Simulation summary

skutterudite LaRu₄P₁₂; r²SCAN; mean Bader basin volume (La) 19.1 Å³; mean Bader basin volume (Ru) 15.0 Å³; mean Bader basin volume (P) 15.4 Å³
rhombohedral Zn₂Ga₃Al₆ [No. 166]; r²SCAN; mean Bader basin volume (Zn) 16.8 Å³; mean Bader basin volume (Ga) 18.3 Å³; mean Bader basin volume (Al) 14.6 Å³
monoclinic Na₂LaPuSe₄ [No. 10]; r2SCAN+rVV10; mean Bader basin volume (Na) 9.8 Å³; mean Bader basin volume (La) 21.8 Å³; mean Bader basin volume (Pu) 21.7 Å³; mean Bader basin volume (Se) 38.7 Å³
LaPS [Pnma]; r²SCAN; mean Bader basin volume (La) 20.0 Å³; mean Bader basin volume (P) 23.0 Å³; mean Bader basin volume (S) 25.9 Å³
monoclinic Mg₄Al₃ [No. 12]; r²SCAN; mean Bader basin volume (Mg) 7.6 Å³; mean Bader basin volume (Al) 35.3 Å³
RbAg3Ca4F12 [Im-3]; r²SCAN; mean Bader basin volume (Rb) 23.2 Å³; mean Bader basin volume (Ag) 21.4 Å³; mean Bader basin volume (Ca) 11.4 Å³; mean Bader basin volume (F) 15.2 Å³
monoclinic Cs₂Tl₃Cl₅ [No. 12]; r2SCAN+rVV10; mean Bader basin volume (Cs) 38.6 Å³; mean Bader basin volume (Tl) 33.6 Å³; mean Bader basin volume (Cl) 34.8 Å³
orthorhombic ZrAgB [No. 63]; r²SCAN; mean Bader basin volume (Zr) 13.3 Å³; mean Bader basin volume (Ag) 19.0 Å³; mean Bader basin volume (B) 11.0 Å³
tetragonal CrTiSnO₆ [No. 102]; r2SCAN+U; mean Bader basin volume (Cr) 6.8 Å³; mean Bader basin volume (Ti) 6.8 Å³; mean Bader basin volume (Sn) 9.7 Å³; mean Bader basin volume (O) 12.1 Å³
monoclinic LaSbF₈ [No. 11]; r²SCAN; mean Bader basin volume (La) 17.8 Å³; mean Bader basin volume (Sb) 8.2 Å³; mean Bader basin volume (F) 15.4 Å³
cubic LaSc₂O₄ [No. 227]; r²SCAN; mean Bader basin volume (La) 22.2 Å³; mean Bader basin volume (Sc) 9.2 Å³; mean Bader basin volume (O) 14.9 Å³
monoclinic K₂PbCuCl₆ [No. 14]; r2SCAN+U+rVV10; mean Bader basin volume (K) 20.9 Å³; mean Bader basin volume (Pb) 23.2 Å³; mean Bader basin volume (Cu) 10.7 Å³; mean Bader basin volume (Cl) 31.2 Å³
La12Mn5C15 [P-62m]; r²SCAN; mean Bader basin volume (La) 21.9 Å³; mean Bader basin volume (Mn) 14.9 Å³; mean Bader basin volume (C) 15.4 Å³
GeOF2 [C2/m]; r2SCAN+rVV10; mean Bader basin volume (Ge) 7.2 Å³; mean Bader basin volume (O) 15.9 Å³; mean Bader basin volume (F) 14.3 Å³
hexagonal NaLaGa₄ [No. 187]; r²SCAN; mean Bader basin volume (Na) 8.5 Å³; mean Bader basin volume (La) 23.4 Å³; mean Bader basin volume (Ga) 23.8 Å³
triclinic V₄O₅F₇ [No. 1]; r2SCAN+U; mean Bader basin volume (V) 6.9 Å³; mean Bader basin volume (O) 14.6 Å³; mean Bader basin volume (F) 13.7 Å³
K3IrF7 [Cm]; r²SCAN; mean Bader basin volume (K) 19.7 Å³; mean Bader basin volume (Ir) 12.2 Å³; mean Bader basin volume (F) 15.4 Å³
monoclinic MgZn(TeO₃)₂ [No. 15]; r²SCAN; mean Bader basin volume (Mg) 5.2 Å³; mean Bader basin volume (Zn) 10.9 Å³; mean Bader basin volume (Te) 17.8 Å³; mean Bader basin volume (O) 15.3 Å³
tetragonal SrNiSn₃ [No. 107]; r²SCAN; mean Bader basin volume (Sr) 20.0 Å³; mean Bader basin volume (Ni) 17.8 Å³; mean Bader basin volume (Sn) 28.3 Å³
YAu5 [Cm]; r²SCAN; mean Bader basin volume (Y) 15.0 Å³; mean Bader basin volume (Au) 20.3 Å³
Ce3Rh2Si2 [Pbcm]; r²SCAN; mean Bader basin volume (Ce) 21.4 Å³; mean Bader basin volume (Rh) 20.9 Å³; mean Bader basin volume (Si) 21.2 Å³
hexagonal YbZnIn [No. 194]; r²SCAN; mean Bader basin volume (Yb) 17.7 Å³; mean Bader basin volume (Zn) 21.6 Å³; mean Bader basin volume (In) 28.7 Å³
triclinic C₁₅H₁₅FN₄O₄ [No. 2]; r2SCAN+rVV10; mean Bader basin volume (C) 8.5 Å³; mean Bader basin volume (H) 5.8 Å³; mean Bader basin volume (O) 17.1 Å³; mean Bader basin volume (N) 12.0 Å³; mean Bader basin volume (F) 15.9 Å³
rhombohedral AgVI₃ [No. 148]; r2SCAN+U+rVV10; mean Bader basin volume (Ag) 23.6 Å³; mean Bader basin volume (V) 13.6 Å³; mean Bader basin volume (I) 40.9 Å³
cubic Bi₁₂VO₂₀ [No. 197]; r2SCAN+U; mean Bader basin volume (Bi) 20.4 Å³; mean Bader basin volume (V) 7.4 Å³; mean Bader basin volume (O) 14.4 Å³
orthorhombic Hf₃Pd₄Ge₂Si₂ [No. 71]; r²SCAN; mean Bader basin volume (Hf) 14.4 Å³; mean Bader basin volume (Pd) 17.5 Å³; mean Bader basin volume (Ge) 19.7 Å³; mean Bader basin volume (Si) 13.1 Å³
triclinic RbI₄Br [No. 2]; r2SCAN+rVV10; mean Bader basin volume (Rb) 30.0 Å³; mean Bader basin volume (I) 48.2 Å³; mean Bader basin volume (Br) 34.9 Å³
tetragonal BaMgAgBi₂ [No. 119]; r2SCAN+rVV10; mean Bader basin volume (Ba) 29.9 Å³; mean Bader basin volume (Mg) 7.9 Å³; mean Bader basin volume (Ag) 26.8 Å³; mean Bader basin volume (Bi) 43.2 Å³
CoIr2 [P-3m1]; r²SCAN; mean Bader basin volume (Co) 10.2 Å³; mean Bader basin volume (Ir) 14.8 Å³
Mg3Au12Ga [P4/mmm]; r²SCAN; mean Bader basin volume (Mg) 5.6 Å³; mean Bader basin volume (Au) 20.5 Å³; mean Bader basin volume (Ga) 13.3 Å³
tetragonal bismuth oxysulfide [No. 139]; r²SCAN; mean Bader basin volume (Bi) 18.4 Å³; mean Bader basin volume (O) 12.1 Å³; mean Bader basin volume (S) 27.5 Å³
Ta2Nb5Cr [Pbam]; r²SCAN; mean Bader basin volume (Ta) 19.1 Å³; mean Bader basin volume (Nb) 17.4 Å³; mean Bader basin volume (Cr) 15.6 Å³